{"formula": "Pnma IrSi(010) on F-43m SiC(111)B", "xc": "r²SCAN+rVV10 with HSE06 band edges", "remark": "this method failed a lab check: a barrier's change between two metals on one substrate", "n-SBH [eV]": 0.62, "p-SBH [eV]": 1.60}
{"formula": "InAlAs₂(110) covered by NbCr₂", "xc": "r²SCAN with HSE06 band edges", "remark": "this method failed its lab check", "n-SBH [eV]": 0.56, "p-SBH [eV]": 0.80}
{"formula": "Ni(001) on Al₂SiO₅(001)", "xc": "r²SCAN+rVV10 with HSE06 band edges", "n-SBH [eV]": 3.38}
{"formula": "Ta2C on H-terminated diamond(001)", "xc": "r²SCAN with HSE06 band edges", "remark": "this method failed its lab check", "n-SBH [eV]": 4.87, "p-SBH [eV]": 0.43}
{"formula": "C2/m CuAl(10-1) on P21/m HfSe3(001)", "xc": "r²SCAN+rVV10 with HSE06 band edges", "remark": "this method failed a lab check: a barrier's change between two metals on one substrate", "n-SBH [eV]": 0.14, "p-SBH [eV]": 0.69}
{"formula": "H-terminated diamond(111) covered by ScPt", "xc": "r²SCAN with HSE06 band edges", "remark": "this method failed its lab check", "n-SBH [eV]": 4.20, "p-SBH [eV]": 1.09}
{"formula": "WIr3 on H-terminated diamond(001)", "xc": "r²SCAN with HSE06 band edges", "remark": "this method failed its lab check", "n-SBH [eV]": 4.87, "p-SBH [eV]": 0.43}
{"formula": "MgEr on ZnO(000-1)", "xc": "r²SCAN with HSE06 band edges", "remark": "this method failed its lab check; 4f levels left out", "n-SBH [eV]": -0.48, "p-SBH [eV]": 2.98}
{"formula": "α-Ga₂O₃(11-20) covered by TiC", "xc": "r²SCAN with HSE06 band edges", "remark": "this method failed its lab check", "n-SBH [eV]": -0.19, "p-SBH [eV]": 4.82}
{"formula": "P6₃/mmc Ta₂GaC(0001)/P4₂/mmc PtS(101)", "xc": "r²SCAN+rVV10 with HSE06 band edges", "remark": "this method failed a lab check: a barrier's change between two metals on one substrate", "n-SBH [eV]": 0.87, "p-SBH [eV]": 0.70}
{"formula": "c-BN(001) covered by ErPt₂", "xc": "r²SCAN with HSE06 band edges", "remark": "this method failed its lab check; 4f levels left out", "n-SBH [eV]": 4.11, "p-SBH [eV]": 1.68}
{"formula": "phosphorus replacing silicon at the interface of C54 TiSi₂(311) on Si(111)", "case": "1.3×10¹⁴ cm⁻²", "xc": "r²SCAN", "remark": "an idealized interface; this method failed its lab check", "n-type Schottky barrier Φ_Bn [eV]": 0.24, "p-type Schottky barrier height [eV]": 0.54}
{"formula": "P6₃/mmc Hf(10-10)/P2/c MgWO₄(010)", "xc": "r²SCAN+rVV10 with HSE06 band edges", "remark": "this method failed a lab check: a barrier's change between two metals on one substrate", "n-SBH [eV]": 0.32, "p-SBH [eV]": 4.49}
{"formula": "Pm-3m TbMg(100)/Fm-3m MnS(100)", "xc": "r²SCAN+rVV10 with HSE06 band edges", "remark": "this method failed a lab check: a barrier's change between two metals on one substrate; 4f levels left out", "n-SBH [eV]": 1.04, "p-SBH [eV]": 1.78}
{"formula": "Nb on H-terminated diamond(111)", "xc": "r²SCAN with HSE06 band edges", "remark": "this method failed its lab check", "n-SBH [eV]": 4.75, "p-SBH [eV]": 0.55}
{"formula": "Fm-3m NdSe(100) on Fd-3m Si(100)", "xc": "r²SCAN+rVV10 with HSE06 band edges", "remark": "this method failed a lab check: a barrier's change between two metals on one substrate; 4f levels left out", "n-SBH [eV]": 0.93, "p-SBH [eV]": 0.19}
{"formula": "Si(100) covered by TiSi, with interfacial H", "xc": "r²SCAN with HSE06 band edges", "remark": "this method failed its lab check", "n-SBH [eV]": 0.47, "p-SBH [eV]": 0.65}
{"formula": "TaN on GaSb(110)", "xc": "r²SCAN with HSE06 band edges", "remark": "this method failed a lab check: a barrier's change between two contacts on one III–V crystal; this method failed a lab check: a barrier's change between two nitrides or other such compounds on Si or Ge", "n-SBH [eV]": 0.50, "p-SBH [eV]": 0.04}
{"formula": "Os(0001) on MgO(001)", "xc": "r²SCAN+rVV10 with HSE06 band edges", "n-SBH [eV]": 4.54}
{"formula": "Mo2N on c-BN(110)", "xc": "r²SCAN with HSE06 band edges", "remark": "this method failed its lab check", "n-SBH [eV]": 3.18, "p-SBH [eV]": 2.60}
{"formula": "AlGaN₂(0001) covered by VNi₂Ga", "xc": "r²SCAN with HSE06 band edges", "remark": "this method failed its lab check", "n-SBH [eV]": 1.51, "p-SBH [eV]": 2.67}
{"formula": "AlP(110) covered by Rh₂Ge", "xc": "r²SCAN with HSE06 band edges", "remark": "this method failed a lab check: a barrier's change between two contacts on one III–V crystal; this method failed a lab check: a barrier's change between two nitrides or other such compounds on Si or Ge", "n-SBH [eV]": 0.82, "p-SBH [eV]": 1.43}
{"formula": "Ag(111) on rutile-type SiO₂(100)", "xc": "r²SCAN+rVV10 with HSE06 band edges", "n-SBH [eV]": 2.16, "observed": "Ag on SiO2 (amorphous): Schottky barrier for electrons = 4.2 eV (film, relative to Al barrier taken as 3.2 eV, MOS C-V flatband voltage)"}
{"formula": "AlGaAs₂(001) covered by Os", "xc": "r²SCAN with HSE06 band edges", "remark": "this method failed a lab check: a barrier's change between two contacts on one III–V crystal; this method failed a lab check: a barrier's change between two nitrides or other such compounds on Si or Ge", "n-SBH [eV]": 0.91, "p-SBH [eV]": 0.83}